Simulation summary

Compound, Space group, System, Theory, Remark, Result
SiIOC(CH3)(CHC(CH3)(O)) adsorbed on Co/Si-terminated CoSi2(110), -, -, rev-vdW-DF2, -, Bader charge on the adsorbate (net) -1.68 e; change in work function due to adsorption of one adsorbate per 1.21 nm² -0.51 eV; largest harmonic frequency of the adsorbed species 3032 1/cm
Mo2N, I41/amd, "randomly located nitrogen vacancy defects (V_N), N-site fraction 19%, overall site fraction 6.2/100, no phonons, direction-averaged", r²SCAN + Kubo-Greenwood on PBEsol geometries, "not checked against measurements; the perfect host distorts too; even the perfect host changes shape in PBEsol, so it may not keep this structure", residual (zero-temperature) resistivity 70.7 μΩ·cm; residual resistivity per unit defect concentration 11 μΩ cm per % of sites
bcc Mo(110) roughened by 0.5 monolayer of its own atoms on random lattice sites, -, "arithmetic mean, n = 2 samples, simulation cell 112 Å² in area", LAK + Boltzmann transport, the same calculation in r2SCAN missed its lab check, "diffuse scattering fraction 1 - p (0 for specular scattering) 0.771; excess resistivity × film thickness per surface, thick-film limit, mean over current directions 8.39 μΩ cm nm; Δρ·d per surface, thick-film limit, I ∥ [001] 10.23 μΩ cm nm; Δρ·d per surface, thick-film limit, I ∥ [1-10] 6.56 μΩ cm nm"
gas-phase dissociation SeH(NMe2)⁺ → Se(NMe2)⁺ + H, -, -, ωB97M-V//ωB97X-D3(BJ), not checked against measurements, energy change on dissociation at 0 K 2.76 eV
one Al adatom on free-standing monolayer h-BN with a four-atom hole (one N and its three neighbours) whose 6 rim atoms each carry one H, -, "adsorption site, 74-atom periodic sheet", HSE06+rVV10 on r²SCAN+rVV10 geometries, -, HOMO energy referenced to vacuum at the atom-bearing face -3.61 eV; E_LUMO − E_vac (atom side) -2.10 eV
CH3C adsorbed on N-terminated ε-TaN(10-11), -, -, optB88-vdW//rev-vdW-DF2, the same calculation in rev-vdW-DF2 missed its lab check, formation energy with CH4(g) and H2(g) as reference states 0.76 eV
restructured bare (001) surface of monoclinic HfO2 following uptake of 8.5 HCl per nm², -, "reaction HCl(g) → HCl(surface, split or whole), 1.05 nm² surface cell", r²SCAN+rVV10, "not checked against measurements; a rebuilt layer, which a real surface needn't reach", average ΔE of reaction over the coverage range from zero to the present coverage -1.50 eV; mean ΔE_rxn from 5.7 nm⁻² up to this coverage -0.89 eV
the aqueous equilibrium [Cu(C2H3O2)(H2O)5]⁺ + C2H3O2⁻ ⇌ [Cu(C2H3O2)2(H2O)3] + 2 H2O, -, "ligand, in any protonation state: acetate", r²SCAN-D4/SMD//B3LYP-D4 with 12 explicit outer waters, the same calculation in ωB97M-V/SMD missed its lab check; the method's mean absolute error on like measurements is 1.9 log units, log10 of the stability constant at 25 °C 3.0
gaseous NbOCl⁺, -, "doublet, cation of: chlorooxoniobium", ωB97X-D3(BJ), -, zero-point vibrational energy (ZPVE) 0.112 eV
amorphous InGaZnO4 of low density (4.75 g/cm³), -, "Ga atom (bonded to 4 O; 3.84 Å from the defect) at an O vacancy (charge 0; the missing O was bonded to 1 In and 2 Ga; nearest metals In at 1.6 Å, Ga at 1.6 Å, Ga at 2.5 Å, Ga at 3.3 Å and Ga at 3.6 Å)", LAK on r²SCAN geometries, such values missed their lab check; a learned potential made the glass; includes a lasting rearrangement of the glass, ⁷¹Ga NMR quadrupolar coupling parameter C_Q -18.6 MHz
self-trapped holes (a peroxide at charge +2) in amorphous In-Ga-Zn oxide (In:Ga:Zn = 1:4:1), -, "on atoms within a few Å of an O site at the top of the valence band, originally bonded to Ga at 1.80 Å, In at 2.07 Å, Zn at 2.09 Å, Fermi level at the conduction band minimum, against the perfect film", DD-PBE0, "a learned potential made the glass; not checked against measurements, and a related check on crystals missed; one site in one model; includes a lasting rearrangement of the glass", "defect formation energy, q = +2 4.86 eV"
"H-covered Si0.5Ge0.5(001)-2×1, strained to the lattice of Si (−2.0%)", -, "reaction H* + H* → H2(g) (recombinative desorption) at neighbouring atoms of two dimers in one row (Si-H and Ge-H), 2.36 nm² cell", transition-state theory on rev-vdW-DF2//r²SCAN+rVV10, r2SCAN+rVV10 missed its lab check on barriers; one random arrangement of the alloy, log10 of the rate constant in s⁻¹ at 400 °C 1.8; log10 of the rate constant in s⁻¹ at 600 °C 4.7; log10 of the rate constant in s⁻¹ at 800 °C 6.5; log10 of the rate constant in s⁻¹ at 1000 °C 7.8
gaseous OsOF⁺, -, "singlet, cation of: fluorooxoosmium", ωB97X-D3(BJ), a ground state's spin is unsure, Hirshfeld charge of the osmium atom 1.12 e; Hirshfeld charge of the oxygen atom -0.03 e; Hirshfeld charge of the fluorine atom -0.09 e
gas-phase dissociative electron attachment e⁻ + SiH3(nBu) → SiH2(nBu)⁻ + H, -, -, PBE0-D3(BJ)//ωB97X-D3(BJ), not checked against measurements, minimum energy thermochemically required for the reaction at 0 K 2.59 eV
"GeCl4 adsorbed on TiN(111), with a full layer of NH in the places of the next N", -, "coverage 1.08 per nm², intact", r²SCAN+rVV10, "an idealized termination; at best metastable, as a reacted form is lower in r2SCAN+rVV10", deformation energy of the surface 0.03 eV; adsorbate strain energy (distortion/interaction analysis) 0.31 eV; interaction energy of the deformed adsorbate and surface -0.99 eV; change in nonlocal dispersion energy on adsorption -0.33 eV; change in zero-point vibrational energy on adsorption -0.03 eV; highest adsorbate harmonic frequency 394 1/cm
gaseous SbI2, -, name: antimony diiodide, ωB97M-V//ωB97X-D3(BJ), not checked against measurements; a ground state's spin is unsure, AEA 2.12 eV